Relaxed structures from a DFT study of a Si vacancy near the interface of Al2O3 on 4H-SiC(0001)

They can include metastable forms and reference structures, such as a clean host or a free molecule. Learned potentials proposed many of the starting structures, and made any amorphous part.

A periodic cell (Al50C75H4O81Si75), relaxed in r2SCAN:
285
Lattice="11.0974 0 0 -0.4268 11.0892 0 0.2194 0.2714 24.2736" pbc="T T T"
C 2.54 10.571 0.033
C 8.184 0.809 0.103
Si 3.869 9.218 0.066
C 5.638 9.689 0.055
C 7.302 3.755 0.223
C 4.256 4.545 0.248
C 6.441 6.679 0.236
C 0.463 8.195 0.238
C 0.047 0.104 0.294
C 5.168 1.558 0.282
C 10.331 3.103 0.254
C 8.691 8.908 0.268
C 2.201 2.391 0.375
C 1.325 5.306 0.446
C 9.446 5.976 0.448
Si 6.482 0.268 0.75
Si 8.599 2.518 0.796
Si 6.864 8.43 0.756
Si 0.888 9.907 0.83
Si 3.474 1.082 0.888
Si 0.454 1.847 0.891
Si 5.595 3.299 0.854
Si 7.706 5.452 0.915
Si 8.992 10.68 0.851
Si 4.748 6.278 0.974
Si 1.737 7.087 1.032
Si 9.917 7.687 1.006
Si 2.631 4.078 1.054
Si 10.71 4.76 1.093
C 3.528 7.848 1.147
C 6.442 0.205 2.678
C 3.454 0.952 2.747
C 8.573 2.456 2.731
C 6.876 8.377 2.708
C 3.799 8.814 2.66
C 0.479 1.748 2.785
C 5.594 3.191 2.76
C 7.716 5.413 2.807
C 4.768 6.086 2.849
C 0.921 9.859 2.751
C 9.006 10.613 2.755
C 2.607 3.951 2.89
C 10.689 4.673 2.917
C 1.671 6.853 2.898
C 9.864 7.649 2.863
Si 4.301 10.726 3.25
Si 1.745 0.484 3.397
Si 9.852 1.243 3.396
Si 6.862 1.934 3.357
Si 3.908 2.689 3.426
Si 8.971 4.165 3.446
Si 8.138 7.151 3.415
Si 5.19 7.814 3.414
Si 10.29 9.386 3.412
Si 7.296 10.089 3.365
Si 0.893 3.446 3.484
Si 6.031 4.885 3.453
Si 3.033 5.673 3.493
Si 0.004 6.395 3.526
Si 2.13 8.569 3.458
C 4.301 10.779 5.209
C 1.747 0.483 5.295
C 9.858 1.233 5.301
C 6.865 1.94 5.274
C 3.895 2.685 5.316
C 8.99 4.17 5.338
C 6.023 4.903 5.34
C 8.143 7.142 5.317
C 5.175 7.866 5.313
C 2.165 8.61 5.34
C 10.291 9.373 5.31
C 7.301 10.085 5.275
C 0.899 3.441 5.358
C 3.035 5.663 5.369
C 0.026 6.396 5.39
Si 6.434 0.209 5.885
Si 3.464 0.948 5.897
Si 0.47 1.711 5.943
Si 8.563 2.444 5.936
Si 5.605 3.178 5.939
Si 6.872 8.372 5.944
Si 3.885 9.091 5.93
Si 0.896 9.851 5.947
Si 9 10.596 5.923
Si 2.614 3.925 5.96
Si 10.701 4.665 5.977
Si 7.724 5.414 5.955
Si 4.752 6.147 5.964
Si 1.744 6.887 5.982
Si 9.848 7.647 5.954
C 6.43 0.221 7.792
C 3.468 0.966 7.798
C 0.477 1.708 7.83
C 8.565 2.451 7.83
C 5.608 3.195 7.827
C 2.618 3.929 7.843
C 7.737 5.426 7.836
C 9.858 7.65 7.833
C 6.871 8.374 7.836
C 3.886 9.108 7.832
C 0.903 9.844 7.833
C 9 10.596 7.815
C 10.713 4.667 7.856
C 4.751 6.157 7.851
C 1.756 6.885 7.862
Si 8.128 0.721 8.446
Si 5.173 1.467 8.435
Si 10.717 11.07 8.449
Si 2.194 2.201 8.452
Si 10.28 2.933 8.457
Si 7.311 3.713 8.473
Si 4.329 4.426 8.463
Si 1.33 5.155 8.48
Si 9.44 5.927 8.471
Si 6.462 6.647 8.489
Si 3.465 7.387 8.482
Si 0.471 8.118 8.474
Si 8.574 8.875 8.467
Si 5.589 9.596 8.48
Si 2.61 10.347 8.464
C 5.177 1.489 10.314
C 10.272 2.928 10.341
C 9.463 5.948 10.341
C 8.576 8.886 10.348
C 10.726 11.062 10.333
C 8.113 0.723 10.353
C 2.2 2.218 10.366
C 7.325 3.742 10.391
C 4.331 4.428 10.358
C 1.335 5.147 10.382
C 6.472 6.647 10.381
C 3.46 7.39 10.385
C 0.488 8.111 10.37
C 5.581 9.594 10.398
C 2.612 10.368 10.376
Si 0.478 1.704 10.92
Si 8.553 2.447 10.917
Si 5.626 3.207 10.94
Si 8.999 10.607 10.934
Si 6.401 0.234 11.007
Si 3.489 1.01 10.978
Si 2.626 3.942 10.962
Si 10.698 4.673 10.961
Si 4.766 6.159 10.974
Si 1.755 6.863 10.986
Si 9.865 7.671 10.986
Si 6.879 8.369 11.032
Si 3.872 9.114 10.997
Si 0.908 9.834 10.966
Si 7.796 5.485 11.063
H 0.514 1.656 12.396
O 10.609 4.637 12.546
H 4.725 6.129 12.467
O 6.176 0.28 12.639
O 8.434 2.404 12.58
O 5.619 3.149 12.615
O 2.771 3.966 12.643
O 9.778 7.859 12.641
O 6.934 8.242 12.634
O 0.898 9.658 12.619
O 9.106 10.711 12.571
O 3.628 1.116 12.657
O 8.04 5.647 12.698
O 1.85 6.826 12.654
O 3.718 9.225 12.665
Al 4.25 10.83 13.534
Al 4.017 2.881 13.576
Al 8.155 7.407 13.591
Al 9.357 4.124 13.672
Al 2.068 8.473 13.679
Al 10.218 9.429 13.698
Al 9.584 1.04 13.773
Al 6.924 2.359 13.78
Al 2.571 5.424 13.918
O 10.333 2.623 14.147
O 10.505 11.116 14.456
O 7.975 1.026 14.623
O 7.749 3.768 14.616
O 8.773 8.883 14.635
O 5.124 1.915 14.653
O 3.959 4.41 14.708
O 2.895 7.094 14.741
O 2.769 10.177 14.695
O 0.548 8.783 14.803
O 2.046 1.677 14.911
Al 1.123 11.044 14.915
O 1.286 4.567 14.956
Al 0.72 2.815 15.056
O 9.774 5.244 15.062
O 5.164 10.5 15.225
O 7.642 6.83 15.265
Al 7.934 5.144 15.755
Al 6.719 11.21 15.829
Al 0.161 5.527 15.955
Al 8.217 8.409 16.244
Al 3.868 9.615 16.157
Al 4.744 1.351 16.281
Al 4.455 4.407 16.394
Al 2.894 7.172 16.498
O 10.979 2.406 16.637
Al 0.443 8.651 16.619
O 1.02 6.91 16.656
O 0.66 10.646 16.674
O 6.233 4.385 16.757
O 4.591 7.981 16.765
O 6.396 1.402 16.911
O 7.476 10.048 16.893
O 2.385 8.885 16.993
O 4 2.792 17.062
O 9.788 8.496 17.191
O 8.878 5.103 17.338
O 3.266 5.542 17.266
O 3.594 11.069 17.26
Al 0.266 0.947 17.523
O 0.33 4.732 17.595
Al 6.854 2.955 17.714
Al 10.019 3.602 17.72
O 7.355 7.505 17.728
O 8.542 2.617 17.993
Al 1.926 10.454 18.058
Al 5.665 7.811 18.165
O 1.845 1.163 18.349
Al 1.85 5.198 18.365
Al 8.7 6.527 18.381
Al 3.225 2.239 18.539
O 9.74 11.255 18.573
O 0.68 9.104 18.71
Al 7.201 10.3 18.684
O 5.573 9.547 18.756
Al 9.964 9.12 19.025
O 2.32 3.634 19.194
O 10.555 2.74 19.255
O 4.617 1.462 19.38
Al 9.145 1.493 19.366
O 6.242 3.511 19.378
O 5.401 6.44 19.414
Al 4.401 10.756 19.383
O 7.434 0.8 19.473
O 9.892 7.272 19.457
O 8.26 9.302 19.636
O 1.632 6.365 19.712
O 2.685 10.398 19.694
O 8.178 5.566 19.784
Al 6.526 5.156 19.946
Al 1.702 8.172 19.851
Al 0.933 2.952 20.109
O 3.459 8.199 20.161
Al 5.826 2.178 20.527
Al 4.428 6.99 20.861
O 1.429 1.503 21.021
Al 9.43 6.303 20.961
O 10.3 9.737 20.985
O 4.733 10.653 21.146
O 9.584 1.206 21.183
O 0.688 4.232 21.263
Al 8.573 9.191 21.448
Al 11.118 0.353 21.492
Al 1.486 5.851 21.511
O 1.503 8.809 21.524
Al 3.048 9.754 21.46
O 4.367 2.773 21.582
O 3.411 5.683 21.649
O 5.752 7.864 21.685
O 7.158 2.349 21.803
O 6.447 5.154 21.782
O 10.994 6.831 21.782
O 8.286 7.406 21.76
O 7.309 10.344 21.93
Al 2.909 1.683 22.045
O 9.243 4.692 22.039
Al 5.676 9.632 22.292
Al 8.225 0.933 22.355
Al 7.65 3.965 22.532
Al 6.834 6.813 22.561
Al 0.063 8.515 22.559
Al 3.933 4.253 22.663
Al 10.835 4.256 22.791
O 3.903 8.941 22.791
O 2.638 11.179 22.782
O 0.341 0.378 23.142
O 9.423 9.14 23.134
O 2.576 2.983 23.184
O 1.246 5.342 23.294
H 5.376 1.824 23.461
H 9.713 6.294 23.634

A periodic cell (Al100C150H8O162Si149, charge +2), relaxed in HSE06:
569
Lattice="10.6706 11.0892 0 -11.5242 11.0892 0 0.2194 0.2714 24.2736" pbc="T T T"
C -3.362 11.903 0.126
C 7.734 11.898 0.134
C -0.77 3.111 0.214
C -3.781 3.77 0.207
C 4.287 4.497 0.242
C -4.62 6.68 0.226
C 0.443 8.259 0.181
C -5.53 9.649 0.197
C -1.219 14.204 0.227
C -4.225 14.851 0.217
C 3.853 15.56 0.19
C -5.046 17.765 0.231
C -0.026 19.327 0.214
C 0.027 0.105 0.314
C -7.681 7.545 0.289
C -2.436 8.938 0.265
C 5.599 9.663 0.271
C -8.533 10.504 0.281
C 2.542 10.595 0.301
C -0.4 11.215 0.287
C -6.364 12.638 0.335
C 4.742 12.636 0.337
C -2.903 20.007 0.333
C 2.213 2.37 0.386
C 1.285 5.28 0.37
C -1.638 6.009 0.421
C 1.769 13.487 0.366
C 0.846 16.363 0.368
C -2.078 17.09 0.437
C 3.428 7.548 0.47
Si -2.494 2.54 0.784
Si -6.365 6.221 0.779
Si 4.787 6.239 0.845
Si -4.218 8.424 0.804
Si 3.872 9.314 0.751
Si -5.052 11.375 0.81
Si 6.058 11.391 0.837
Si -2.93 13.624 0.794
Si 5.183 14.393 0.847
Si 0.451 1.861 0.881
Si -3.37 5.475 0.901
Si 1.667 7.05 0.879
Si 6.838 8.383 0.882
Si -7.194 9.236 0.917
Si -10.245 9.92 0.899
Si 0.844 9.953 0.882
Si -2.117 10.706 0.867
Si 8.97 10.689 0.884
Si 0.015 12.966 0.872
Si -5.919 14.384 0.87
Si -3.792 16.543 0.903
Si 1.255 18.139 0.867
Si 2.629 4.095 1.014
Si -0.398 4.766 1.05
Si -1.191 7.73 0.976
Si -8.047 12.183 0.996
Si 3.044 12.25 0.998
Si 2.199 15.193 1.003
Si -1.631 18.808 1.006
Si -0.827 15.855 1.062
C -2.512 2.523 2.721
C -6.367 6.245 2.713
C -4.197 8.455 2.721
C -5.066 11.407 2.732
C 5.995 11.355 2.74
C -2.932 13.622 2.728
C 0.479 1.82 2.779
C -3.365 5.487 2.786
C 1.797 7.033 2.776
C -1.205 7.727 2.834
C -7.22 9.227 2.789
C -10.205 9.942 2.789
C 0.902 9.972 2.766
C 8.957 10.639 2.78
C -2.084 10.684 2.762
C -8.062 12.173 2.839
C 3.016 12.19 2.831
C 0.047 12.923 2.77
C -5.929 14.392 2.769
C 5.173 14.373 2.753
C -3.782 16.557 2.795
C 1.307 18.081 2.777
C 2.642 4.093 2.86
C -0.372 4.769 2.881
C 4.847 6.435 2.854
C 6.682 8.323 2.861
C 2.184 15.141 2.85
C -0.809 15.849 2.891
C -1.674 18.81 2.861
Si -1.253 1.302 3.4
Si -2.105 4.248 3.431
Si -5.081 5.016 3.392
Si -2.938 7.22 3.405
Si -5.919 7.967 3.367
Si -8.922 8.711 3.422
Si 2.162 8.772 3.41
Si -0.812 9.46 3.421
Si 7.246 10.128 3.435
Si -3.791 10.178 3.385
Si -6.762 10.93 3.424
Si 4.264 10.914 3.385
Si -9.779 11.663 3.426
Si 1.303 11.694 3.416
Si -1.664 12.407 3.397
Si -4.632 13.128 3.379
Si 6.445 13.123 3.378
Si -7.618 13.902 3.448
Si 3.483 13.914 3.443
Si -2.515 15.319 3.442
Si -5.453 16.075 3.444
Si 2.613 16.874 3.422
Si -1.244 20.541 3.436
Si 0.914 3.538 3.465
Si 3.085 5.829 3.465
Si 0.067 6.508 3.467
C 5.506 7.632 3.532
Si 0.482 14.623 3.464
Si -0.373 17.581 3.474
Si -3.353 18.249 3.459
C 5.263 7.869 5.031
C -1.231 1.308 5.295
C 0.912 3.519 5.334
C -2.09 4.253 5.313
C -5.075 5.007 5.287
C 3.043 5.75 5.328
C 0.064 6.485 5.332
C -2.934 7.22 5.295
C -5.92 7.96 5.274
C -8.91 8.697 5.312
C 2.208 8.698 5.276
C -0.79 9.448 5.3
C -3.785 10.169 5.281
C 7.308 10.168 5.302
C -6.771 10.918 5.307
C 4.325 10.889 5.261
C -9.767 11.654 5.311
C 1.33 11.659 5.297
C -1.652 12.399 5.294
C -4.637 13.12 5.281
C 6.451 13.124 5.275
C -7.621 13.878 5.325
C 3.479 13.874 5.317
C 0.489 14.608 5.336
C -2.51 15.336 5.324
C -5.482 16.068 5.31
C 2.62 16.842 5.312
C -0.361 17.568 5.344
C -3.343 18.286 5.321
C -1.228 20.534 5.317
Si 3.926 9.161 5.846
Si 0.479 1.791 5.94
Si 2.617 4.012 5.947
Si -0.378 4.75 5.944
Si -3.367 5.496 5.924
Si -6.344 6.242 5.929
Si 4.759 6.205 5.904
Si 1.764 6.97 5.947
Si -1.231 7.721 5.928
Si -4.218 8.45 5.919
Si 6.908 8.442 5.898
Si -7.198 9.189 5.929
Si -10.186 9.927 5.941
Si 0.912 9.939 5.925
Si -2.083 10.674 5.92
Si 9.019 10.676 5.93
Si -5.062 11.396 5.921
Si 6.031 11.402 5.911
Si -8.056 12.143 5.933
Si 3.038 12.144 5.915
Si 0.051 12.887 5.94
Si -2.94 13.613 5.936
Si 8.152 13.62 5.929
Si -5.906 14.345 5.936
Si 5.188 14.373 5.924
Si 2.196 15.113 5.944
Si -1.638 18.804 5.946
Si -0.797 15.838 5.954
Si -3.778 16.566 5.954
Si 1.344 18.063 5.956
C 3.923 9.157 7.747
C 0.483 1.786 7.819
C 2.621 4.013 7.822
C -0.376 4.746 7.82
C -3.358 5.498 7.802
C 4.764 6.24 7.784
C 1.766 6.963 7.817
C -1.228 7.717 7.798
C -4.221 8.447 7.803
C 6.868 8.435 7.777
C -7.203 9.186 7.821
C 0.922 9.911 7.797
C -2.082 10.669 7.799
C 9.009 10.67 7.806
C -5.071 11.394 7.802
C 6.018 11.394 7.787
C -8.055 12.143 7.811
C 3.049 12.137 7.79
C 0.062 12.874 7.816
C -2.944 13.614 7.818
C 8.146 13.618 7.812
C -5.903 14.362 7.813
C 5.19 14.37 7.806
C 2.197 15.101 7.825
C -0.798 15.833 7.831
C -3.777 16.579 7.819
C 4.326 17.324 7.815
C 1.339 18.048 7.836
C -1.651 18.803 7.812
C 0.486 21.004 7.82
Si -0.812 3.011 8.435
Si -1.655 5.997 8.442
Si 3.475 7.454 8.434
Si 0.477 8.188 8.442
Si -2.516 8.942 8.435
Si 8.582 8.94 8.43
Si 5.606 9.668 8.439
Si 2.629 10.412 8.416
Si -0.365 11.142 8.428
Si -3.377 11.885 8.443
Si 7.715 11.89 8.437
Si -6.343 12.633 8.43
Si 4.755 12.641 8.42
Si -9.328 13.373 8.45
Si 1.774 13.372 8.443
Si -1.233 14.099 8.44
Si -7.188 15.592 8.431
Si 3.907 15.597 8.445
Si -5.055 17.804 8.448
Si -0.796 22.231 8.441
Si 1.331 5.233 8.456
Si -4.634 6.721 8.454
Si -5.496 9.672 8.462
Si -8.483 10.423 8.458
Si -4.201 14.869 8.467
Si 6.889 14.879 8.458
Si 0.91 16.322 8.47
Si -2.073 17.082 8.456
Si 3.044 18.551 8.462
Si 0.055 19.278 8.461
C -0.827 2.993 10.309
C -1.638 6.01 10.309
C -4.629 6.715 10.334
C 3.461 7.452 10.325
C 0.486 8.171 10.326
C -2.521 8.947 10.307
C 8.569 8.944 10.303
C 5.587 9.661 10.34
C 2.624 10.425 10.32
C -0.36 11.123 10.306
C -3.399 11.878 10.335
C 7.689 11.879 10.328
C -6.344 12.649 10.297
C 4.753 12.649 10.287
C 1.779 13.374 10.349
C -1.245 14.081 10.314
C -7.188 15.59 10.321
C 3.906 15.586 10.337
C -2.063 17.097 10.322
C -5.057 17.802 10.323
C 0.057 19.262 10.349
C -0.795 22.214 10.319
C 1.329 5.213 10.356
C -5.507 9.666 10.364
C -8.486 10.434 10.36
C -9.323 13.378 10.354
C -4.192 14.893 10.375
C 6.897 14.897 10.371
C 0.903 16.3 10.374
C 3.032 18.543 10.355
Si 0.475 1.772 10.9
Si 2.631 4.013 10.935
Si -0.412 4.731 10.937
Si 4.767 6.232 10.93
Si 1.755 6.93 10.947
Si -1.237 7.731 10.948
Si 3.882 9.171 10.939
Si 0.919 9.887 10.93
Si -2.09 10.661 10.899
Si 8.996 10.663 10.899
Si 3.069 12.157 10.944
Si 0.055 12.856 10.895
Si -2.958 13.596 10.902
Si 8.128 13.6 10.896
Si -5.894 14.363 10.914
Si 5.198 14.362 10.924
Si 2.205 15.098 10.949
Si 4.341 17.32 10.946
Si -3.311 5.555 11.03
Si -4.219 8.431 10.991
Si 6.873 8.43 10.984
Si -7.215 9.177 10.959
Si -5.115 11.393 10.98
Si 5.975 11.388 10.969
Si -8.032 12.164 10.959
Si -0.837 15.818 10.951
Si -3.74 16.644 11.032
Si 1.328 18.019 10.97
Si -1.668 18.821 10.958
Si 0.482 20.98 10.96
H 0.502 1.729 12.374
H 4.735 6.212 12.418
H 0.079 12.809 12.37
H 4.317 17.291 12.436
O -0.533 4.646 12.516
O -2.005 10.735 12.532
O 9.065 10.733 12.532
O -0.969 15.735 12.531
O 2.794 4.023 12.612
O 1.838 6.884 12.603
O -1.346 7.905 12.597
O -4.181 8.299 12.587
O 6.898 8.303 12.581
O -7.328 9.274 12.607
O 3.755 9.263 12.588
O 0.911 9.694 12.569
O 5.746 11.43 12.597
O -5.34 11.459 12.612
O 3.204 12.239 12.62
O -7.888 12.257 12.636
O -3.064 13.522 12.564
O 8.008 13.532 12.558
O -5.899 14.286 12.583
O 5.182 14.27 12.596
O 2.357 15.101 12.63
O 1.403 17.971 12.629
O -1.79 18.996 12.607
O 0.461 20.78 12.603
O -3.106 5.725 12.654
O -3.557 16.83 12.653
Al -2.985 7.428 13.542
Al -6.852 10.838 13.475
Al 4.242 10.833 13.47
Al -7.477 14.002 13.536
Al -3.437 18.512 13.544
Al 2.02 8.481 13.639
Al 3.594 13.979 13.559
Al -1.739 4.063 13.653
Al -0.94 9.436 13.665
Al -4.616 13.424 13.736
Al -2.146 15.141 13.685
Al 1.57 19.562 13.678
Al -1.386 20.514 13.685
Al -1.954 12.115 13.759
Al 9.123 12.114 13.754
Al 6.47 13.439 13.752
Al 2.551 5.396 13.927
Al 2.121 16.48 13.949
O -0.775 2.589 14.139
O -1.183 13.675 14.172
O -0.619 11.1 14.418
O 10.443 11.091 14.424
O -3.367 3.761 14.579
O -2.397 8.903 14.602
O -8.393 10.104 14.603
O 2.727 10.124 14.593
O -3.564 12.101 14.599
O 7.516 12.105 14.601
O -6.382 13.038 14.629
O 4.696 13.013 14.642
O -3.783 14.84 14.572
O -2.851 19.982 14.609
O 3.935 4.375 14.712
O 2.872 7.058 14.703
O 0.48 8.774 14.727
O 3.489 15.447 14.743
O 2.427 18.143 14.733
O 0.035 19.858 14.771
O 1.263 4.511 14.946
Al -10.038 10.994 14.872
Al 1.09 11.003 14.88
O -9.534 12.703 14.91
O 1.612 12.714 14.906
O -1.337 5.191 15.035
O 0.834 15.6 14.972
Al 0.694 2.76 15.072
O -5.977 10.487 15.149
Al 0.297 13.842 15.09
O -1.762 16.276 15.07
O -3.457 6.817 15.227
O 5.129 10.477 15.151
O -3.896 17.888 15.238
Al -3.129 5.134 15.695
Al -3.576 16.199 15.711
Al -4.424 11.182 15.776
Al 6.676 11.171 15.786
Al 0.131 5.453 15.954
Al -0.29 16.546 15.984
Al -7.303 9.602 16.069
Al 3.804 9.588 16.059
Al -2.949 8.382 16.205
Al -6.795 12.438 16.231
Al -3.384 19.448 16.212
Al 4.294 12.403 16.252
Al -7.09 15.444 16.398
Al 3.98 15.429 16.434
Al 2.816 7.13 16.459
Al 0.355 8.598 16.53
Al 2.394 18.227 16.49
O 0.939 6.871 16.571
O -10.548 10.63 16.631
O 0.602 10.612 16.631
O 0.525 17.96 16.619
Al -0.066 19.689 16.594
O -0.165 2.376 16.656
O -0.516 13.419 16.682
O -6.592 7.991 16.812
O 4.514 8.003 16.811
O 2.274 8.831 16.806
O -5.308 15.439 16.752
O 5.759 15.436 16.764
O -8.813 8.86 16.869
O -3.75 10.006 16.887
O 7.355 9.994 16.901
O 5.957 12.448 16.907
O -5.139 12.457 16.897
O -7.654 11.106 17.033
O -1.388 8.483 17.131
O 3.487 11.045 17.098
O -7.499 13.833 17.118
O -1.832 19.533 17.143
O 3.243 5.505 17.226
O 3.587 13.796 17.153
O -2.23 5.056 17.303
O -2.679 16.089 17.327
O 2.797 16.592 17.276
Al 0.201 0.91 17.549
O 0.334 4.688 17.615
Al -0.155 11.952 17.588
O -0.108 15.772 17.642
O -3.819 7.443 17.693
Al -4.671 14.02 17.694
Al 6.401 14.026 17.686
O -4.249 18.509 17.715
Al -1.079 3.565 17.764
Al -1.486 14.602 17.758
Al 1.927 10.288 17.918
Al -9.204 10.43 17.859
O -2.993 13.658 18.088
O 8.077 13.719 18.098
Al -5.483 7.774 18.183
Al 5.622 7.796 18.171
Al -2.485 6.461 18.344
Al 1.879 5.126 18.369
O -9.721 12.163 18.381
Al 1.426 16.231 18.423
Al -2.946 17.486 18.362
O 9.6 11.269 18.541
O 1.442 12.026 18.463
O -1.429 11.174 18.556
Al 2.81 13.137 18.596
Al -8.276 13.169 18.558
O 0.563 9.093 18.698
Al -4.025 10.309 18.665
Al 7.158 10.325 18.687
O 0.112 20.123 18.658
O -5.597 9.476 18.871
O 5.591 9.46 18.925
Al -1.243 9.095 18.95
Al -1.657 20.05 18.951
O 2.36 3.531 19.184
O 1.903 14.592 19.198
O -0.514 2.681 19.302
O 2.851 9.596 19.312
O -0.906 13.684 19.262
O -1.297 7.241 19.377
O -8.444 9.995 19.363
Al -2.364 12.503 19.416
Al 8.702 12.58 19.417
O -5.391 14.534 19.355
O 5.714 14.54 19.36
O -1.759 18.261 19.405
O -5.742 6.457 19.506
O 5.256 6.497 19.515
O -6.953 12.265 19.489
O 1.753 6.419 19.597
O -2.965 9.292 19.588
O 8.215 9.315 19.635
O -4.176 11.888 19.559
O 6.911 11.906 19.576
O 4.122 12.22 19.553
Al 4.317 10.426 19.662
Al -6.827 10.455 19.677
O 1.248 17.513 19.689
O -2.973 5.509 19.764
O -3.491 16.592 19.784
Al 1.339 19.502 19.847
Al -4.631 5.111 19.938
Al 1.642 8.348 19.936
Al -5.145 16.193 19.953
Al 0.992 2.882 20.139
Al 0.545 13.94 20.163
Al -5.593 13.103 20.442
Al 5.494 13.138 20.454
O -7.725 8.135 20.608
Al -1.647 6.323 20.892
Al -2.167 17.381 20.937
Al -6.668 6.903 21.04
Al 4.3 6.851 21.025
O -0.981 9.63 20.958
O -10.043 12.496 21.093
O 1.106 12.494 21.078
O -1.345 20.763 21.085
O 0.724 4.261 21.198
O 2.858 7.814 21.239
O -1.865 12.168 21.192
O 9.143 12.215 21.218
O 0.224 15.298 21.212
Al 1.597 5.91 21.416
Al -2.657 9.18 21.385
Al 8.457 9.194 21.45
O 4.399 10.174 21.432
O -6.617 10.33 21.444
Al 1.045 16.932 21.433
O 1.24 9.544 21.518
Al -0.274 11.247 21.476
Al 10.694 11.363 21.52
O 0.93 20.138 21.539
O 3.464 5.374 21.596
O 0.025 7.001 21.622
O -7.069 13.619 21.64
O 4.01 13.688 21.621
O 2.988 16.594 21.614
O -2.808 7.393 21.71
O -0.576 17.946 21.741
O -3.359 18.491 21.682
O -4.649 5.15 21.782
O -5.365 7.884 21.845
O -4.289 13.415 21.78
O 6.778 13.444 21.799
O -5.14 16.196 21.799
O 5.543 7.792 21.914
O -1.812 4.752 22.012
Al -8.093 9.34 22.046
O 7.152 10.328 21.997
O -3.867 10.361 21.977
O -2.315 15.803 22.022
Al 2.871 9.445 22.142
Al -8.536 12.555 22.136
Al 2.565 12.629 22.13
Al -3.227 12.014 22.371
Al 7.781 12.011 22.389
Al -3.412 3.981 22.507
Al -0.077 8.641 22.486
Al -5.384 9.599 22.505
Al -3.883 15.03 22.514
Al -0.497 19.652 22.522
Al -4.214 6.792 22.567
Al 5.639 9.527 22.553
Al -7.513 15.135 22.649
Al 3.539 15.211 22.625
Al -4.725 17.843 22.562
Al -0.217 4.271 22.729
Al -0.713 15.358 22.748
O -1.785 9.155 23.14
O -8.371 10.985 23.054
O 2.769 11.096 23.094
O 2.641 2.85 23.207
O 1.22 5.369 23.228
O -7.535 8.11 23.155
O -11.218 11.378 23.177
O -0.112 11.43 23.153
O 2.186 13.986 23.193
O 0.775 16.406 23.233
O -2.294 20.171 23.196
O 3.726 8.638 23.494
H -6.161 12.9 23.515
H 4.94 12.899 23.517
H -1.379 6.32 23.606
H -1.8 17.418 23.623
